Computed values

Calculations on ScPd6Pb2 [P-62m] with DFT (PBEsol) yield an electronic DOS in a window of about ±0.4 eV centered on the Fermi energy of 0.341 states/eV per atom, a VRH shear modulus G of 36.45 GPa, a Hill-averaged Young's modulus of 100.1 GPa, a stiffness matrix element C11 of 203.4 GPa, a stiffness matrix element C12 of 117.8 GPa and a stiffness matrix element C13 of 103.9 GPa.
With hybrid DFT (HSE06), we obtain for a (100)-oriented surface of CaMnRuSi2 [I-4m2] (6.0 Å thick) a theoretical electronic band gap of 0.00 eV.
With vdW-DF, we obtain for a two-dimensional structure of VPt3S4Se4 [Pm] (N = 2 layers) (remark: doubtful) an ionization energy of 5.36 eV.
With HSE12s+SOC, we obtain for a film with its surfaces parallel to the (100) planes of La2Ru2Ga2C (thickness: approx. 13 Å, indexing: ordered cell) an electronic DOS in a window of about ±0.2 eV centered on the Fermi energy of 0.485 states/eV per atom.
With HISS, we obtain for TaNb7 [I4/mmm] an electronic DOS in a window of about ±0.4 eV centered on the Fermi energy of 1.161 states/eV per atom.
With mTASK, we obtain for β-disodium disulfide a theoretical electronic band gap of 2.93 eV.
Calculations on the (100) surface of Ti8AlSb2 [C2/m] (13.3 Å film) with hybrid DFT (HSE06) (remark: doubtful: it includes the strain energy of another functional's geometry) yield a surface energy per unit area of 1.38 J/m².
Calculations on a two-dimensional structure of InGa3Te2Se2 [Cm] (N = 2 layers) with HSE06+D3 yield a theoretical minimum vertical band gap of 1.269 eV.
Calculations on a Ru-for-Ta substitution (Ru_Ta) (13-fold site) in Ta2Se [P4/nmm] (1/16 substitution) with r2SCAN+rVV10 yield a ΔE_sub of 0.48 eV.
With rVV10, we obtain for IrSnS4 [P2/m] (remark: without LO-TO splitting) a maximum zone-center phonon frequency (no LO-TO splitting) of 336 cm-1.
With hybrid DFT (HSE06), we obtain for a Pb-for-Ga substitution (Pb_Ga) (site 1 of 3) in In3Ga3Al2Sb8 [Cm] (1/9 substitution) a theoretical energy of the lowest unoccupied state relative to the highest occupied state of 0.000 eV.
With MACE-MPA-0+D3(BJ) (machine-learned potential), we obtain for Ca2PbI6 [P-31m] (remark: without LO-TO splitting) a maximum zone-center phonon frequency (no LO-TO splitting) of 178 cm-1.
Calculations on the (010) surface of Ca2ScSbO6 [P21/c] (8.5 Å film) with HISS+SOC (remark: doubtful: it includes the strain energy of another functional's geometry) yield a surface energy per unit area of 1.55 J/m².
Calculations on the neutral B interstitial (B_i) in Y8GeAs4S3 [R-3m] (simulation box of 32 atoms) with hybrid DFT (HSE06) yield an electronic DOS in a window of about ±0.4 eV centered on the Fermi energy of 0.200 states/eV per atom.
Calculations on a (100)-oriented surface of Mg2HgZn2Te5 [Imm2] (6.7 Å thick) with SOGGA yield an ionization energy of 5.27 eV.
With hybrid DFT (HSE06), we obtain for a (001)-oriented surface of orthorhombic perovskite NaCoF3 (10.7 Å thick) (remark: not the ground state) a mean nearest-neighbour distance of 2.066 Å, a separation of the film's two opposite outermost atomic planes of 9.924 Å and a shortest interatomic distance d_min of 1.908 Å.
Calculations on TlGaO2 [Ima2] with DFT (r2SCAN) yield a theoretical width of the largest electronic gap close to EF of 2.755 eV and a theoretical energy of the lowest unoccupied state relative to the highest occupied state of 2.755 eV.
With hybrid DFT (HSE06), we obtain for La5AgIn4 [P4/mmm] an electronic DOS in a window of about ±0.2 eV centered on the Fermi energy of 0.575 states/eV per atom.
Calculations on a neutral Cd vacancy (next to 4 Te) in Cd5S2Te3 [Imm2] (30-atom cell, from the pure elements) with AM05 (remark: doubtful: it includes the strain energy of another functional's geometry) yield an E_form of 2.34 eV.
With hybrid DFT (HSE06), we obtain for CuBO2 [I-42d] a cell parameter a of 4.342 Å, a cell length c of 6.815 Å, a crystal density of 5.499 g/cm^3, a mean nearest-neighbour distance of 1.647 Å and a shortest interatomic distance d_min of 1.488 Å.
Calculations on a neutral Sn-on-Te antisite in SrSnSeTe [Pmm2] (32-atom cell) with DFT (LDA) (remark: doubtful: the moment doesn't fit the electron count, so bands are partly filled on this k-mesh) yield a total spin magnetic moment of the cell of 1 μB and a max. atomic spin moment ms of 0.581 μB.
With DFT (PBEsol), we obtain for Sc3HfC2S2 [P3m1] a frequency of the lowest Γ-point optical mode (negative values denote imaginary frequencies) of 97.77 cm-1.
With DFT (PBEsol), we obtain for a (100)-oriented surface of VBiO3 [Pnma] (11.2 Å thick) a work function of 3.68 eV.
With DFT (r2SCAN), we obtain for a (101)-oriented surface of Ti5NiGa4 [P4/mmm] (11.0 Å thick) a surface energy per unit area of 2.03 J/m².
With DFT (r2SCAN), we obtain for Mg14SiSb [P-6m2] a cell parameter a of 6.246 Å and a cell length c of 10.27 Å.
With DFT (LDA), we obtain for the (001) surface of SrRhAs [P213] (6.5 Å film) an electronic DOS in a window of about ±0.2 eV centered on the Fermi energy of 0.617 states/eV per atom.
With PET-OMat-S (machine-learned potential), we obtain for a Br-for-Se substitution (Br_Se) in BaYAgS2Se [Cmcm] (1/6 substitution) a ΔE_sub of 0.40 eV.
Calculations on a (100)-oriented surface of RhPdAs [P4/nmm] (3.9 Å thick) with hybrid DFT (HSE06) yield a theoretical electronic band gap of 0.00 eV.
With DFT (PBEsol), we obtain for a neutral In-on-Al antisite defect (In_Al) (site 2 of 2) in In2Al3P5 [I-4m2] (pure-element reservoirs, 30-atom supercell) an E_form of 0.70 eV.
Calculations on the neutral Mo vacancy (V_Mo) (site 3 of 3) in WMo3N2 [P-4m2] (pure-element reservoirs, 24-atom supercell) with rev-vdW-DF2 (remark: doubtful: it includes the strain energy of another functional's geometry) yield an E_form of 1.24 eV.
With SCAN+rVV10, we obtain for a (11-20)-oriented surface of Mg2Cd3S3Te2 [R3m] (4.3 Å thick) a CBM depth below vacuum of 3.37 eV.
With DFT (PBEsol), we obtain for Ti3Ta3C4Si2 [P-3m1] an electronic DOS in a window of about ±0.4 eV centered on the Fermi energy of 0.337 states/eV per atom.